Computed values

crystal  space group  experimental value  theory  remark  result
Ta1 V1 W6  P4/mmm  -  r2SCAN  -  mean interband ε2 from 800 to 2500 nm 31
C₂₈H₂₆N₄O₈  P1̄  -  r2SCAN+rVV10  -  electrons per atom (filled shells, N 2p) 3.6; band centre from the valence band top (filled shells, N 2p) -3.97 eV
As2 Ru1 Zr6  P6̄2m  -  r2SCAN  metallic, and in good metals electrons carry most of the heat  bulk over shear modulus 1.98; longitudinal sound speed 5.43 km/s; transverse sound speed 2.98 km/s; mean sound speed 3.32 km/s; Debye temperature 365 K; minimum lattice thermal conductivity 0.86 W/(m K)
Au1 Pd1 Pt1 Te4  Imma  -  r2SCAN+rVV10  -  field gradient Vzz (Pd) -3.01 ×10²¹ V/m²; field gradient's asymmetry (Pd) 0.22; quadrupole coupling size (Pd) 48.0 MHz; highest NQR line (Pd) 14.3 MHz
Au1 Te1 Y2  Cmcm  -  r2SCAN+rVV10  -  electrons per atom (filled shells, Te 5p) 4.6; band centre from the Fermi level (filled shells, Te 5p) -4.10 eV
La1 Nb1 O6 Ti1  Pna2₁  -  r2SCAN  -  electron density of states mass 4.5 m_e; effective density of conduction states at 300 K 2.4e+20 per cm³; distance to the next conduction band 0.00 eV; hole mass 4.0 m_e; hole density of states mass 7.8 m_e; effective density of valence states at 300 K 5.5e+20 per cm³
Mo3 S4 Se4 W1  P3m1  -  r2SCAN+rVV10  -  field gradient Vzz (W) -15.1 ×10²¹ V/m²; field gradient's asymmetry (W) 0.00
Au2 Ca3 Zn4  C2/m  -  r2SCAN  -  states at the Fermi level per eV per atom of its element (Ca 3d) 0.60; states at the Fermi level per eV per atom of its element (Au 5d) 0.045; states at the Fermi level per eV per atom of its element (Zn 3d) 0.005
Fr2TlMo3F12  R-3m  -  r2SCAN+U  -  other spins edge below the valence band top 0.31 eV; other spins edge above the conduction band bottom 0.13 eV
NaLiScF5  C2/c  -  r2SCAN shifted to the HSE06 gap  -  onset of direct absorption at 1 per μm 9.31 eV; calculated onset above band gap 0.18 eV; onset of direct absorption at 10 per μm 9.45 eV; direct absorption at 589 nm 0.00 per μm; efficiency of an ideal solar cell 0.5 μm thick by direct absorption 0.0 %
C₇H₃Li₂NO₄  C2/c  -  r2SCAN+rVV10  -  mean Bader charge (Li) 0.90 e; mean Bader charge (C) 0.65 e; mean Bader charge (O) -1.33 e; mean Bader charge (N) -1.35 e; mean Bader charge (H) 0.10 e
Al11 Mn1 Sr1  C2/m  -  r2SCAN  metallic, and in good metals electrons carry most of the heat  bulk over shear modulus 1.67; longitudinal sound speed 6.34 km/s; transverse sound speed 3.66 km/s; mean sound speed 4.06 km/s; Debye temperature 466 K; minimum lattice thermal conductivity 1.1 W/(m K)
Pd2 Si4 Sr3  C2/m  -  r2SCAN  -  mean Bader basin volume (Sr) 19.4 Å³; mean Bader basin volume (Pd) 27.5 Å³; mean Bader basin volume (Si) 24.3 Å³
Mn3 S4 Se2  P3m1  -  r2SCAN+rVV10  -  nearest neighbours (Mn–S) 2.34 Å; nearest neighbours (Mn–Se) 2.46 Å
S1 Th1  Fm3̄m  Debye temperature = 233 K (average mass model, X-ray diffraction)  r2SCAN  metallic, and in good metals electrons carry most of the heat  bulk over shear modulus 3.05; longitudinal sound speed 4.36 km/s; transverse sound speed 2.08 km/s; mean sound speed 2.34 km/s; Debye temperature 244 K; minimum lattice thermal conductivity 0.58 W/(m K)
La3Ga4Al2  C2/m  -  r2SCAN  -  mean Bader charge (La) 1.44 e; mean Bader charge (Ga) -1.39 e; mean Bader charge (Al) 0.61 e
C6H8Mn3O10P2  P21/c  -  r2SCAN+rVV10  -  formation energy -1.2 eV/atom
Ni1 Pt9 Ta2  P4/mmm  -  r2SCAN  -  net magnetic moment 0.0 μB/atom
K1 P1 S5 Zr1  C2/m  -  r2SCAN+rVV10 shifted to the HSE06 gap  -  refractive index at long wavelengths 2.24; electronic permittivity 5.04; refractive index at 589 nm 2.39; birefringence at long wavelengths 0.152; birefringence at 589 nm 0.218; Abbe number 9.4
defect chalcopyrite CdIn2Se4  I-4  band gap = 1.3 eV (β, indirect, absorption edge)  r2SCAN  -  r2SCAN gap without the coupling 1.45 eV
Pd2ZrSn  P63/mmc  -  r2SCAN  -  resistivity times mean free path along worst axis 21.5 ×10⁻¹⁶ Ω m²
Cr1 Mg30 O32 Zn1  P4/mmm  -  r2SCAN+U  -  volume 9 Å³/atom
Al1 Fe2 O7 Sr2 Y1  Ima2  -  r2SCAN+U  -  mean Bader basin volume (Sr) 16.7 Å³; mean Bader basin volume (Y) 12.6 Å³; mean Bader basin volume (Fe) 10.6 Å³; mean Bader basin volume (Al) 3.6 Å³; mean Bader basin volume (O) 14.8 Å³
SrRhGa4  Pmma  -  r2SCAN  -  formation energy -0.6 eV/atom
F12 Ga3 K1 Rb2  R3̄m  -  r2SCAN  -  nearest neighbours (Ga–F) 1.82 Å; nearest neighbours (K–F) 2.66 Å; nearest neighbours (Rb–F) 2.75 Å
Ge2 Pd2 Yb1  I4/mmm  -  r2SCAN  -  bulk modulus 105 GPa
Mn1 Ni12 Sb3  P4/mmm  -  r2SCAN  -  plasma frequency 2.71 eV; rms Fermi velocity 2.34 ×10⁵ m/s; resistivity times mean free path 18.2 ×10⁻¹⁶ Ω m²; lowest plasma frequency 2.20 eV; highest plasma frequency 2.93 eV; resistivity times mean free path along best axis 15.4 ×10⁻¹⁶ Ω m²
monoclinic Sm₂Mo₃O₁₂  -  Sm2Mo3O12 (orthorhombic, Pba2): formation enthalpy = -4276 kJ/mol  r2SCAN  -  formation energy -2.7 eV/atom
NbNi6Ge  P-6m2  -  r2SCAN  -  unscreened plasma energy of free electrons 2.81 eV; least unscreened plasma energy over polarisations 2.16 eV; lowest plasmon 16.81 eV; sunlight absorbed by an opaque piece 39 %; daylight through a 10 nm film 13 %; width of hyperbolic range 0.00 eV
Fe1 O4 Se1  Cmcm  -  r2SCAN+U  -  gap slope with pressure -14.1 meV/GPa; calculated gap slope with log volume 0.85 eV; calculated least direct gap slope with log volume 0.79 eV; log moment slope with log volume 0.03; hydrostatic bulk modulus 60.3 GPa
Cu2 Ga4 Mg1  C2/m  -  r2SCAN  -  absorption of a small sphere in water (400 to 700 nm) 7.9 μm²/μm³; absorption of a small sphere in water (700 to 1350 nm) 2.4 μm²/μm³
B1 H1 O3 Sr1  P2₁/c  -  r2SCAN  -  hole mass (at 26° from [101]) 1.4 m_e; hole mass (along b) 2.8 m_e; hole mass (at 14° from [10−1]) 46 m_e